Simulation summary

[GGA-PBEsol] Ta2SnSe4 (Imm2, orthorhombic): Debye temperature from elastic wave velocities = 237.4 K
[r²SCAN] CdZnIn4O8 (R3m), neutral In vacancy (4-fold site), 28-atom cell: net magnetic moment of the simulation cell (spin only) = 3 μB, largest on-site spin moment = 0.647 μB